Relaxed structures from a DFT study of these cases:
- dicarbonyl(cyclopentadienyl)cobalt adsorbed on a full inhibitor layer of bis(dimethylamino)dimethylsilane (bound by SiMe2(NMe2)2 + H* → SiC4H12N* + C2H7N; 2.1 per nm²) on amorphous SiO2 with 4.1 OH per nm²
- the reaction [C4H12NSi]* + CoCp(CO)2 → [C4H12NSi]Co(C5H5)(CO)* + CO (CoCp(CO)2 = dicarbonyl(cyclopentadienyl)cobalt) at a full inhibitor layer of bis(dimethylamino)dimethylsilane (bound by SiMe2(NMe2)2 + H* → SiC4H12N* + C2H7N; 2.1 per nm²) on amorphous SiO2 with 4.1 OH per nm²
- the reaction CoCp(CO)2 → Co(C5H5)(CO)* + CO (CoCp(CO)2 = dicarbonyl(cyclopentadienyl)cobalt) at a full inhibitor layer of bis(dimethylamino)dimethylsilane (bound by SiMe2(NMe2)2 + H* → SiC4H12N* + C2H7N; 2.1 per nm²) on amorphous SiO2 with 4.1 OH per nm²
- the reaction O-H* + CoCp(CO)2 → O-Co(CO)2* + CpH (CoCp(CO)2 = dicarbonyl(cyclopentadienyl)cobalt) at a full inhibitor layer of bis(dimethylamino)dimethylsilane (bound by SiMe2(NMe2)2 + H* → SiC4H12N* + C2H7N; 2.1 per nm²) on amorphous SiO2 with 4.1 OH per nm²
- dicarbonyl(cyclopentadienyl)cobalt adsorbed on a full inhibitor layer of bis(dimethylamino)dimethylsilane (bound by SiMe2(NMe2)2 + H* → SiC4H12N* + C2H7N; 2.1 per nm²), less one molecule per cell, on amorphous SiO2 with 4.1 OH per nm²
- the reaction [C4H12NSi]* + CoCp(CO)2 → [C4H12NSi]Co(C5H5)(CO)* + CO (CoCp(CO)2 = dicarbonyl(cyclopentadienyl)cobalt) at a full inhibitor layer of bis(dimethylamino)dimethylsilane (bound by SiMe2(NMe2)2 + H* → SiC4H12N* + C2H7N; 2.1 per nm²), less one molecule per cell, on amorphous SiO2 with 4.1 OH per nm²
- the reaction O-H* + CoCp(CO)2 → O-Co(CO)2* + CpH (CoCp(CO)2 = dicarbonyl(cyclopentadienyl)cobalt) at a full inhibitor layer of bis(dimethylamino)dimethylsilane (bound by SiMe2(NMe2)2 + H* → SiC4H12N* + C2H7N; 2.1 per nm²), less one molecule per cell, on amorphous SiO2 with 4.1 OH per nm²
- the reaction CoCp(CO)2 → Co(C5H5)(CO)* + CO (CoCp(CO)2 = dicarbonyl(cyclopentadienyl)cobalt) at a full inhibitor layer of bis(dimethylamino)dimethylsilane (bound by SiMe2(NMe2)2 + H* → SiC4H12N* + C2H7N; 2.1 per nm²), less one molecule per cell, on amorphous SiO2 with 4.1 OH per nm²

They can include metastable forms and reference structures, such as a clean host or a free molecule. Learned potentials proposed many of the starting structures, and made any amorphous part.

A slab (C8H34N2O60Si31), relaxed in r2SCAN+rVV10 with the first 34 atoms held:
135
Lattice="12.0481 0 0 -0.1842 12.0409 0 0 0 27.5" pbc="T T F"
H 6.495 8.504 6
H 1.397 2.37 6.221
H 5.891 4.253 6.189
H 11.44 11.547 6.235
O 0.269 11.591 6.618
O 0.771 2.226 6.933
O 8.161 3.645 7.092
H 10.633 4.226 7.212
Si 6.606 3.958 7.436
Si 6.571 8.685 7.449
Si 0.771 0.764 7.654
O 7.192 10.182 7.743
H 2.94 4.14 7.884
Si 9.444 3.98 8.027
O 5.941 2.668 8.148
O 7.549 7.546 8.092
O 5.076 8.57 8.086
O 2.237 0.405 8.21
O 6.488 5.182 8.481
O 9.145 0.083 8.704
O 11.695 0.874 8.784
O 9.067 5.368 8.81
O 3.884 10.753 8.875
O 9.703 2.679 8.951
Si 7.654 6.183 8.968
Si 7.948 10.878 9
Si 3.326 0.06 9.347
Si 10.2 1.178 9.301
Si 4.285 9.267 9.312
O 8.806 9.659 9.647
O 2.968 8.441 9.835
O 6.863 11.426 10.101
O 5.329 9.28 10.562
O 2.308 11.819 10.685
Si 3.022 4.295 9.33
O 3.016 5.89 9.471
O 4.473 1.163 9.661
Si 5.367 2.512 9.663
O 4.392 3.746 9.991
O 1.814 3.582 10.144
O 7.315 6.456 10.523
Si 2.85 7.024 10.577
O 6.557 2.618 10.776
O 10.341 1.078 10.899
Si 9.188 9.484 11.222
O 1.402 6.797 11.278
O 11.738 3.261 11.529
O 10.657 10.035 11.523
O 4.13 7.036 11.587
Si 1.308 3.308 11.66
O 9.01 7.969 11.732
Si 7.089 11.489 11.708
O 9.06 3.161 11.834
Si 10.484 2.326 11.917
Si 4.968 8.403 11.92
O 7.971 0.852 12.036
Si 7.599 2.415 11.998
Si 7.665 7.091 11.962
Si 2.003 0.281 12.141
O 8.142 10.343 12.109
O 1.962 1.919 12.218
O 0.317 11.811 12.363
O 6.406 7.97 12.515
O 1.7 4.578 12.624
Si 1.167 6.123 12.74
O 5.844 11.357 12.729
Si 11.403 10.617 12.837
O 3.989 9.262 12.87
O 7.973 5.973 13.064
O 11.708 6.12 13.346
O 2.745 11.611 13.267
O 10.764 1.82 13.403
O 0.221 9.357 13.366
O 7.06 2.774 13.477
H 9.302 3.865 13.579
O 1.934 7.179 13.726
O 10.349 11.264 13.906
Si 3.367 10.28 13.969
Si 1.137 8.471 14.368
H 7.965 10.347 14.384
Si 5.947 11.321 14.388
Si 10.313 0.739 14.531
O 9.297 4.222 14.477
Si 8.581 5.676 14.534
O 8.754 1.077 14.824
Si 7.361 1.922 14.865
Si 11.312 6.458 14.916
O 9.724 6.766 14.946
O 2.279 9.488 14.887
O 7.136 10.34 14.874
O 4.558 10.725 14.948
O 6.222 0.778 14.954
H 1.498 2.84 15.059
H 5.436 7.956 15.148
H 4.574 6.42 15.212
H 2.539 4.238 15.334
O 0.096 7.784 15.41
O 7.438 5.636 15.658
O 11.236 0.852 15.827
C 1.921 3.487 15.831
C 5.069 7.179 15.822
O 11.689 5.225 15.859
H 7.291 3.819 16.042
O 7.194 2.86 16.155
H 11.334 1.732 16.301
H 2.586 2.879 16.448
H 4.325 7.64 16.476
H 7.854 8.552 16.653
Si 0.571 4.282 16.82
Si 6.517 6.506 16.764
H 9.752 4.011 17.028
H 4.123 5.041 17.169
N 11.562 3.016 17.42
C 7.618 7.834 17.441
H 5.047 3.586 17.587
C 10.201 3.396 17.806
H 1.817 6.166 17.818
H 8.563 7.443 17.822
H 9.586 2.499 17.917
C 4.818 4.616 17.893
N 6.014 5.43 17.991
H 1.138 1.884 18.156
C 1.204 5.348 18.205
H 7.123 8.379 18.247
C 0.127 2.169 18.45
H 11.595 1.251 18.564
H 7.267 3.894 18.742
H 10.178 3.945 18.759
H 0.372 5.795 18.754
H 4.307 4.575 18.863
H 1.813 4.785 18.914
C 6.946 4.918 18.978
H 7.834 5.549 19.034
H 0.173 2.672 19.425
H 6.484 4.903 19.973

A slab (C8H34N2O60Si31), relaxed in r2SCAN+rVV10 with the first 34 atoms held:
135
Lattice="12.0481 0 0 -0.1842 12.0409 0 0 0 27.5" pbc="T T F"
H 6.495 8.504 6
H 1.397 2.37 6.221
H 5.891 4.253 6.189
H 11.44 11.547 6.235
O 0.269 11.591 6.618
O 0.771 2.226 6.933
O 8.161 3.645 7.092
H 10.633 4.226 7.212
Si 6.606 3.958 7.436
Si 6.571 8.685 7.449
Si 0.771 0.764 7.654
O 7.192 10.182 7.743
H 2.94 4.14 7.884
Si 9.444 3.98 8.027
O 5.941 2.668 8.148
O 7.549 7.546 8.092
O 5.076 8.57 8.086
O 2.237 0.405 8.21
O 6.488 5.182 8.481
O 9.145 0.083 8.704
O 11.695 0.874 8.784
O 9.067 5.368 8.81
O 3.884 10.753 8.875
O 9.703 2.679 8.951
Si 7.654 6.183 8.968
Si 7.948 10.878 9
Si 3.326 0.06 9.347
Si 10.2 1.178 9.301
Si 4.285 9.267 9.312
O 8.806 9.659 9.647
O 2.968 8.441 9.835
O 6.863 11.426 10.101
O 5.329 9.28 10.562
O 2.308 11.819 10.685
Si 3.018 4.295 9.33
O 3.008 5.889 9.474
O 4.473 1.164 9.662
Si 5.365 2.515 9.663
O 4.389 3.748 9.991
O 1.811 3.58 10.144
O 7.318 6.454 10.525
Si 2.845 7.025 10.579
O 6.557 2.634 10.774
O 10.342 1.075 10.899
Si 9.186 9.486 11.224
O 1.399 6.803 11.283
O 11.742 3.254 11.538
O 10.658 10.032 11.521
O 4.128 7.037 11.585
Si 1.311 3.306 11.663
O 9.009 7.972 11.735
Si 7.086 11.492 11.708
O 9.069 3.159 11.838
Si 10.489 2.317 11.923
Si 4.967 8.404 11.92
O 7.966 0.859 12.02
Si 7.603 2.421 11.991
Si 7.667 7.09 11.964
Si 2.003 0.281 12.14
O 8.143 10.35 12.109
O 1.97 1.918 12.217
O 0.315 11.815 12.354
O 6.403 7.964 12.516
O 1.698 4.58 12.622
Si 1.16 6.122 12.742
O 5.84 11.367 12.728
Si 11.415 10.61 12.829
O 3.993 9.258 12.877
O 7.969 5.973 13.07
O 11.698 6.122 13.344
O 0.244 9.353 13.346
O 2.736 11.604 13.268
O 10.77 1.802 13.408
O 7.068 2.781 13.474
H 9.305 3.864 13.572
H 5.111 5.568 13.67
O 1.931 7.169 13.734
O 10.375 11.245 13.917
Si 3.364 10.277 13.973
Si 1.135 8.466 14.37
H 7.982 10.419 14.438
Si 5.936 11.342 14.388
Si 10.303 0.717 14.526
H 4.858 4.066 14.55
O 9.309 4.216 14.473
Si 8.568 5.661 14.545
C 4.781 5.152 14.626
H 3.73 5.425 14.744
O 8.729 1.015 14.757
Si 7.371 1.904 14.847
O 6.188 0.808 14.943
H 0.995 2.654 14.878
Si 11.304 6.45 14.919
O 2.281 9.478 14.893
O 7.132 10.382 14.887
O 4.55 10.74 14.947
O 9.713 6.74 14.973
H 2.377 3.717 15.164
H 5.958 8.186 15.209
O 0.077 7.79 15.4
C 1.605 3.124 15.653
O 7.42 5.598 15.664
O 11.162 0.858 15.863
O 11.714 5.223 15.853
Si 5.789 5.87 16.006
H 7.5 3.751 16.101
C 5.586 7.704 16.114
H 2.102 2.323 16.206
O 7.282 2.81 16.163
H 4.531 7.967 16.228
H 11.177 1.735 16.352
H 4.308 3.506 16.719
Si 0.522 4.153 16.747
H 6.131 8.151 16.946
H 9.714 4.265 17.104
N 11.397 3.062 17.468
N 5.425 5.108 17.491
C 4.787 3.816 17.647
H 2.277 5.68 17.592
H 5.506 3.038 17.925
C 10.1 3.602 17.876
H 9.384 2.788 18.01
C 1.443 5.128 18.034
H 0.872 1.803 18.214
H 4.018 3.867 18.427
C 11.948 2.195 18.516
H 0.776 5.853 18.506
H 6.567 6.507 18.572
H 11.285 1.342 18.676
C 6.087 5.537 18.709
H 10.166 4.161 18.82
H 1.855 4.49 18.818
H 6.858 4.819 19.022
H 0.016 2.726 19.469
H 5.367 5.631 19.532

A slab (C15CoH39N2O62Si31), relaxed in r2SCAN+rVV10 with the first 34 atoms held:
150
Lattice="12.0481 0 0 -0.1842 12.0409 0 0 0 32.5" pbc="T T F"
H 6.495 8.504 6
H 1.397 2.37 6.221
H 5.891 4.253 6.189
H 11.44 11.547 6.236
O 0.269 11.591 6.618
O 0.771 2.226 6.933
O 8.161 3.645 7.092
H 10.633 4.226 7.212
Si 6.606 3.958 7.436
Si 6.571 8.685 7.449
Si 0.771 0.764 7.654
O 7.192 10.182 7.744
H 2.94 4.14 7.884
Si 9.444 3.98 8.027
O 5.941 2.668 8.148
O 7.549 7.546 8.092
O 5.076 8.57 8.086
O 2.237 0.405 8.21
O 6.488 5.182 8.481
O 9.145 0.083 8.704
O 11.695 0.874 8.784
O 9.067 5.368 8.81
O 3.884 10.753 8.875
O 9.703 2.679 8.951
Si 7.654 6.183 8.968
Si 7.948 10.878 9.001
Si 3.326 0.06 9.347
Si 10.2 1.178 9.301
Si 4.285 9.267 9.312
O 8.806 9.659 9.647
O 2.968 8.441 9.835
O 6.863 11.426 10.101
O 5.329 9.28 10.562
O 2.308 11.819 10.685
Si 3.023 4.298 9.335
O 3.031 5.894 9.476
O 4.478 1.161 9.664
Si 5.374 2.511 9.67
O 4.391 3.741 9.994
O 1.81 3.613 10.166
O 7.303 6.466 10.517
Si 2.854 7.026 10.583
O 6.562 2.631 10.791
O 10.343 1.064 10.898
Si 9.189 9.472 11.216
O 1.414 6.798 11.292
O 10.674 10.007 11.452
O 11.745 3.229 11.559
O 4.13 7.047 11.599
Si 1.309 3.315 11.681
O 9.004 7.961 11.741
Si 7.095 11.487 11.707
O 9.089 3.141 11.859
Si 4.968 8.414 11.925
O 7.981 0.849 12.014
Si 10.501 2.281 11.953
Si 7.62 2.412 12.005
Si 7.655 7.086 11.961
Si 2 0.301 12.13
O 8.146 10.336 12.107
O 1.995 1.935 12.221
O 0.301 11.854 12.303
O 6.404 7.976 12.523
O 1.671 4.585 12.659
Si 11.436 10.609 12.744
O 5.852 11.373 12.735
Si 1.149 6.132 12.752
O 3.995 9.276 12.88
O 7.925 5.941 13.045
O 0.355 9.387 13.195
O 11.675 6.188 13.317
O 2.721 11.622 13.268
O 10.787 1.753 13.432
O 7.107 2.749 13.502
H 9.355 3.881 13.588
H 4.984 5.568 13.711
O 1.923 7.168 13.76
O 10.366 11.173 13.829
Si 3.363 10.303 13.967
Si 1.142 8.511 14.301
H 7.902 10.266 14.318
Si 5.942 11.343 14.395
Si 10.352 0.632 14.54
H 4.97 4.004 14.517
O 9.345 4.259 14.478
Si 8.553 5.675 14.518
C 4.77 5.067 14.659
O 8.763 0.938 14.764
Si 7.436 1.865 14.866
H 3.703 5.194 14.854
Si 11.245 6.578 14.868
O 9.649 6.827 14.88
O 2.277 9.504 14.888
O 7.125 10.358 14.88
O 4.539 10.77 14.95
O 6.225 0.794 14.983
H 1.881 3.589 15.178
H 5.862 8.143 15.212
O -0.006 7.956 15.306
O 7.419 5.599 15.65
H 0.608 2.551 15.834
O 11.217 0.717 15.851
O 11.678 5.435 15.882
Si 5.79 5.819 16.014
C 1.384 3.276 16.101
H 7.615 3.717 16.103
C 5.55 7.651 16.136
O 7.394 2.78 16.182
H 4.5 7.899 16.312
H 1.381 0.432 16.472
H 2.484 6.302 16.639
O 9.355 9.27 16.557
H 2.123 2.768 16.723
H 4.361 3.446 16.722
H 6.141 8.102 16.935
H 0.735 9.879 16.906
C 9.839 10.254 16.865
Si 0.644 4.728 16.974
H 10.57 2.941 17.097
C 1.356 0.017 17.478
N 5.479 5.039 17.503
C 1.893 5.998 17.508
C 0.476 10.722 17.527
Co 10.682 11.669 17.467
C 4.832 3.752 17.655
H 9.662 4.298 17.791
H 5.547 2.97 17.937
H 1.407 6.895 17.899
H 2.203 12.036 17.869
C 9.348 0.37 18.019
C 10.467 3.571 17.984
N 11.728 4.223 18.314
H 2.598 5.63 18.256
C 0.4 0.764 18.379
O 8.368 0.77 18.443
H 4.053 3.798 18.428
H 0.356 1.844 18.465
H 6.653 6.424 18.563
C 6.165 5.459 18.708
C 11.801 10.597 18.746
H 10.141 2.938 18.818
H 6.937 4.734 19.007
H 11.425 9.686 19.188
C 11.64 11.915 19.267
H 10.86 5.806 19.449
C 11.621 5.012 19.526
H 5.462 5.56 19.547
H 0.528 5.476 19.772
H 11.256 0.139 20.147
H 11.333 4.372 20.369

A slab (C10CoH33N2O62Si31), relaxed in r2SCAN+rVV10 with the first 34 atoms held:
139
Lattice="12.0481 0 0 -0.1842 12.0409 0 0 0 32.5" pbc="T T F"
H 6.495 8.504 6
H 1.397 2.37 6.221
H 5.891 4.253 6.189
H 11.44 11.547 6.236
O 0.269 11.591 6.618
O 0.771 2.226 6.933
O 8.161 3.645 7.092
H 10.633 4.226 7.212
Si 6.606 3.958 7.436
Si 6.571 8.685 7.449
Si 0.771 0.764 7.654
O 7.192 10.182 7.744
H 2.94 4.14 7.884
Si 9.444 3.98 8.027
O 5.941 2.668 8.148
O 7.549 7.546 8.092
O 5.076 8.57 8.086
O 2.237 0.405 8.21
O 6.488 5.182 8.481
O 9.145 0.083 8.704
O 11.695 0.874 8.784
O 9.067 5.368 8.81
O 3.884 10.753 8.875
O 9.703 2.679 8.951
Si 7.654 6.183 8.968
Si 7.948 10.878 9.001
Si 3.326 0.06 9.347
Si 10.2 1.178 9.301
Si 4.285 9.267 9.312
O 8.806 9.659 9.647
O 2.968 8.441 9.835
O 6.863 11.426 10.101
O 5.329 9.28 10.562
O 2.308 11.819 10.685
Si 3.01 4.291 9.332
O 2.974 5.883 9.493
O 4.472 1.167 9.663
Si 5.364 2.518 9.664
O 4.386 3.752 9.989
O 1.806 3.555 10.133
O 7.313 6.459 10.522
Si 2.832 7.031 10.59
O 6.555 2.641 10.776
O 10.349 1.067 10.897
Si 9.19 9.49 11.225
O 1.389 6.828 11.311
O 10.659 10.035 11.536
O 11.745 3.244 11.553
O 4.123 7.039 11.587
Si 1.314 3.298 11.657
O 9.012 7.973 11.729
Si 7.087 11.487 11.709
O 9.078 3.149 11.834
Si 10.496 2.297 11.936
Si 4.963 8.405 11.918
O 7.97 0.855 12.002
Si 7.609 2.415 11.985
Si 7.664 7.102 11.958
Si 2.008 0.279 12.142
O 8.144 10.348 12.109
O 1.977 1.916 12.221
O 0.324 11.805 12.36
O 6.4 7.972 12.514
O 1.716 4.584 12.595
O 5.847 11.366 12.737
Si 1.166 6.118 12.76
Si 11.425 10.602 12.845
O 3.989 9.261 12.872
O 7.957 5.988 13.067
O 0.258 9.336 13.341
O 2.744 11.609 13.273
O 10.778 1.774 13.414
O 11.719 6.078 13.401
O 7.088 2.765 13.475
H 9.293 3.908 13.473
H 5.136 5.531 13.595
O 1.939 7.156 13.761
Si 3.368 10.277 13.973
O 10.418 11.23 13.963
H 4.888 4.006 14.436
O 9.357 4.243 14.38
Si 1.142 8.462 14.381
Si 5.941 11.334 14.399
C 4.802 5.089 14.537
Si 8.577 5.659 14.525
Si 10.337 0.714 14.576
H 8.011 10.486 14.556
O 8.732 0.949 14.731
H 3.748 5.349 14.652
Si 7.402 1.873 14.837
H 0.75 2.718 14.774
H 2.176 3.76 14.923
O 2.289 9.477 14.894
O 7.122 10.358 14.902
O 6.197 0.802 14.954
Si 11.298 6.454 14.957
O 9.705 6.745 14.983
O 4.553 10.731 14.951
H 5.913 8.113 15.192
O 0.078 7.795 15.412
C 1.461 3.151 15.48
O 7.424 5.54 15.64
O 11.097 1.018 15.909
H 2.016 2.328 15.94
O 11.674 5.269 15.972
Si 5.778 5.786 15.951
O 7.372 2.795 16.144
H 7.511 3.751 16.053
C 5.56 7.616 16.099
H 10.048 3.117 16.191
H 4.506 7.874 16.235
H 4.358 3.342 16.561
Si 0.579 4.179 16.734
H 6.121 8.056 16.925
O 0.513 10.408 17.166
C 0.341 11.538 17.23
C 10.116 3.202 17.265
H 2.484 5.605 17.297
Co 0.165 1.165 17.373
N 5.375 4.98 17.405
C 4.817 3.642 17.502
H 9.699 4.17 17.567
H 9.534 2.404 17.722
N 11.53 3.112 17.713
H 5.579 2.898 17.753
C 1.696 5.114 17.877
H 4.048 3.612 18.282
H 1.139 5.889 18.408
C 1.305 1.282 18.629
H 2.192 4.484 18.614
H 6.37 6.417 18.578
C 5.955 5.412 18.663
H 6.761 4.738 18.99
C 11.522 3.432 19.164
H 11.094 4.426 19.332
O 2.13 1.329 19.433
H 5.196 5.427 19.454
H 0.473 3.406 19.587
H 10.904 2.698 19.684

A slab (C15CoH39N2O62Si31), relaxed in r2SCAN+rVV10 with the first 34 atoms held:
150
Lattice="12.0481 0 0 -0.1842 12.0409 0 0 0 32.5" pbc="T T F"
H 6.495 8.504 6
H 1.397 2.37 6.221
H 5.891 4.253 6.189
H 11.44 11.547 6.236
O 0.269 11.591 6.618
O 0.771 2.226 6.933
O 8.161 3.645 7.092
H 10.633 4.226 7.212
Si 6.606 3.958 7.436
Si 6.571 8.685 7.449
Si 0.771 0.764 7.654
O 7.192 10.182 7.744
H 2.94 4.14 7.884
Si 9.444 3.98 8.027
O 5.941 2.668 8.148
O 7.549 7.546 8.092
O 5.076 8.57 8.086
O 2.237 0.405 8.21
O 6.488 5.182 8.481
O 9.145 0.083 8.704
O 11.695 0.874 8.784
O 9.067 5.368 8.81
O 3.884 10.753 8.875
O 9.703 2.679 8.951
Si 7.654 6.183 8.968
Si 7.948 10.878 9.001
Si 3.326 0.06 9.347
Si 10.2 1.178 9.301
Si 4.285 9.267 9.312
O 8.806 9.659 9.647
O 2.968 8.441 9.835
O 6.863 11.426 10.101
O 5.329 9.28 10.562
O 2.308 11.819 10.685
Si 3.028 4.298 9.331
O 3.018 5.891 9.486
O 4.472 1.164 9.663
Si 5.369 2.512 9.664
O 4.397 3.749 9.991
O 1.823 3.577 10.142
O 7.312 6.462 10.518
Si 2.845 7.029 10.59
O 6.559 2.62 10.775
O 10.337 1.07 10.899
Si 9.191 9.483 11.223
O 1.399 6.795 11.292
O 11.745 3.255 11.508
O 10.656 10.045 11.522
O 4.121 7.053 11.606
Si 1.312 3.308 11.656
O 9.015 7.966 11.731
Si 7.087 11.483 11.709
O 9.069 3.157 11.815
Si 10.491 2.325 11.908
Si 4.976 8.411 11.926
Si 7.605 2.423 11.997
Si 7.666 7.091 11.959
Si 2.008 0.287 12.14
O 7.949 0.853 12.053
O 8.149 10.347 12.106
O 1.972 1.922 12.221
O 0.326 11.816 12.368
O 6.417 7.984 12.508
O 1.699 4.573 12.624
O 5.841 11.32 12.73
Si 1.163 6.115 12.756
Si 11.404 10.624 12.836
O 4.021 9.283 12.893
O 7.938 5.957 13.052
O 0.228 9.362 13.348
O 2.76 11.624 13.27
O 10.784 1.829 13.393
O 11.711 6.1 13.377
O 7.091 2.81 13.476
H 9.33 3.899 13.552
O 1.93 7.177 13.734
O 10.364 11.277 13.916
Si 3.357 10.284 13.971
Si 1.128 8.471 14.36
Si 5.989 11.321 14.383
Si 10.344 0.761 14.536
O 9.319 4.244 14.454
Si 8.565 5.68 14.522
H 8.009 10.36 14.477
O 8.788 1.1 14.83
O 6.256 0.793 14.875
Si 7.395 1.942 14.856
Si 11.261 6.494 14.922
O 9.679 6.821 14.875
O 2.278 9.482 14.871
O 7.133 10.305 14.875
H 4.723 6.46 14.991
H 5.572 8.011 14.985
O 4.565 10.75 14.969
H 1.777 3.356 15.165
H 3.626 1.481 15.323
O 0.071 7.813 15.399
H 2.496 4.914 15.598
C 5.141 7.242 15.631
O 7.446 5.607 15.665
O 11.286 0.877 15.817
O 11.547 5.305 15.946
C 2.023 4.013 16.002
H 1.516 0.001 16.123
H 7.207 3.82 16.065
O 7.197 2.852 16.158
H 4.332 7.702 16.196
C 3.485 1.074 16.314
H 11.454 1.753 16.286
H 2.763 3.508 16.622
H 8.052 8.496 16.567
C 2.386 0.245 16.712
Si 6.508 6.567 16.687
H 9.738 3.765 16.912
Si 0.502 4.478 16.943
Co 4.024 11.252 16.89
C 4.387 1.255 17.396
H 5.287 1.851 17.38
N 11.651 3.044 17.416
C 7.696 7.828 17.354
H 3.876 5.878 17.582
C 10.231 3.246 17.731
C 4.533 9.868 17.736
H 8.57 7.337 17.792
H 9.741 2.275 17.855
N 5.914 5.49 17.872
C 7.255 11.958 17.877
C 2.475 11.863 18.029
H 1.329 6.492 18.097
H 7.224 8.437 18.125
H 1.338 2.221 18.304
C 4.537 5.405 18.306
H 4.231 4.356 18.41
H 7.86 4.92 18.423
C 0.877 5.549 18.414
O 4.806 8.968 18.419
C 3.907 0.435 18.451
H 11.915 1.284 18.547
C 0.267 2.301 18.497
H 1.87 11.2 18.629
H 10.092 3.814 18.662
C 6.834 4.847 18.792
H 6.6 3.781 18.894
O 7.299 0.05 18.991
H -0.033 5.793 18.968
H 1.572 5.065 19.104
H 4.382 5.9 19.275
H 4.377 0.292 19.412
H 0.115 2.781 19.472
H 6.8 5.302 19.792

A slab (C14CoH39N2O61Si31), relaxed in r2SCAN+rVV10 with the first 34 atoms held:
148
Lattice="12.0481 0 0 -0.1842 12.0409 0 0 0 32.5" pbc="T T F"
H 6.495 8.504 6
H 1.397 2.37 6.221
H 5.891 4.253 6.189
H 11.44 11.547 6.236
O 0.269 11.591 6.618
O 0.771 2.226 6.933
O 8.161 3.645 7.092
H 10.633 4.226 7.212
Si 6.606 3.958 7.436
Si 6.571 8.685 7.449
Si 0.771 0.764 7.654
O 7.192 10.182 7.744
H 2.94 4.14 7.884
Si 9.444 3.98 8.027
O 5.941 2.668 8.148
O 7.549 7.546 8.092
O 5.076 8.57 8.086
O 2.237 0.405 8.21
O 6.488 5.182 8.481
O 9.145 0.083 8.704
O 11.695 0.874 8.784
O 9.067 5.368 8.81
O 3.884 10.753 8.875
O 9.703 2.679 8.951
Si 7.654 6.183 8.968
Si 7.948 10.878 9.001
Si 3.326 0.06 9.347
Si 10.2 1.178 9.301
Si 4.285 9.267 9.312
O 8.806 9.659 9.647
O 2.968 8.441 9.835
O 6.863 11.426 10.101
O 5.329 9.28 10.562
O 2.308 11.819 10.685
Si 3.028 4.299 9.331
O 3.022 5.892 9.485
O 4.472 1.163 9.663
Si 5.369 2.511 9.664
O 4.397 3.748 9.991
O 1.822 3.58 10.141
O 7.311 6.463 10.518
Si 2.846 7.028 10.589
O 6.56 2.617 10.774
O 10.337 1.07 10.898
Si 9.191 9.482 11.222
O 1.398 6.795 11.288
O 11.744 3.256 11.507
O 10.654 10.049 11.522
O 4.121 7.053 11.606
Si 1.311 3.309 11.655
O 9.015 7.966 11.732
Si 7.087 11.483 11.709
O 9.068 3.157 11.815
Si 10.491 2.325 11.907
Si 4.974 8.411 11.926
Si 7.605 2.421 11.996
Si 7.665 7.091 11.959
Si 2.009 0.289 12.14
O 7.953 0.851 12.052
O 8.146 10.344 12.109
O 1.972 1.924 12.219
O 0.326 11.817 12.368
O 6.417 7.985 12.508
O 1.698 4.574 12.623
O 5.845 11.322 12.735
Si 1.161 6.116 12.752
Si 11.403 10.627 12.836
O 4.019 9.285 12.89
O 7.938 5.957 13.051
O 0.224 9.361 13.345
O 2.762 11.628 13.269
O 10.781 1.83 13.393
O 11.707 6.104 13.369
O 7.087 2.803 13.475
H 9.331 3.899 13.547
O 1.927 7.178 13.73
O 10.364 11.28 13.916
Si 3.355 10.286 13.97
Si 1.125 8.471 14.358
H 7.983 10.308 14.404
Si 5.99 11.32 14.387
Si 10.346 0.763 14.539
O 9.315 4.239 14.451
Si 8.564 5.676 14.521
O 8.792 1.107 14.844
O 6.268 0.787 14.893
Si 7.397 1.946 14.859
H 4.741 6.414 14.941
Si 11.263 6.491 14.917
O 9.679 6.815 14.876
O 2.274 9.484 14.867
O 7.146 10.317 14.882
H 5.534 7.994 14.976
O 4.565 10.747 14.967
H 1.763 3.3 15.169
H 3.765 1.521 15.395
O 0.068 7.812 15.395
H 2.5 4.858 15.571
C 5.118 7.2 15.601
O 7.444 5.603 15.662
O 11.295 0.881 15.815
O 11.558 5.298 15.932
C 2.017 3.971 15.993
H 1.567 0.113 16.085
H 7.206 3.825 16.068
O 7.193 2.857 16.157
H 4.283 7.624 16.157
H 11.45 1.757 16.29
C 3.579 1.087 16.367
H 8.041 8.477 16.532
H 2.753 3.468 16.621
C 2.431 0.295 16.705
Si 6.489 6.558 16.674
H 9.737 3.797 16.918
Si 0.506 4.467 16.933
Co 4.015 11.215 16.895
C 7.661 7.838 17.331
N 11.64 3.047 17.418
C 4.458 1.187 17.477
H 5.383 1.739 17.508
H 3.865 5.808 17.544
C 10.222 3.264 17.733
C 4.477 9.799 17.713
H 9.72 2.299 17.848
H 8.52 7.358 17.807
N 5.909 5.485 17.868
C 2.46 11.858 18.014
H 1.36 6.483 18.066
H 7.172 8.475 18.068
H 1.316 2.201 18.306
C 4.528 5.354 18.278
H 4.254 4.294 18.374
H 7.862 4.969 18.446
C 0.897 5.548 18.393
O 4.709 8.871 18.376
C 3.907 0.353 18.488
C 0.247 2.299 18.501
H 11.879 1.29 18.558
H 1.806 11.207 18.574
H 10.09 3.826 18.668
C 6.834 4.867 18.799
H 6.628 3.794 18.895
H -0.01 5.807 18.945
H 1.587 5.063 19.086
H 4.341 5.842 19.245
H 4.339 0.157 19.458
H 0.106 2.787 19.474
H 6.772 5.317 19.799
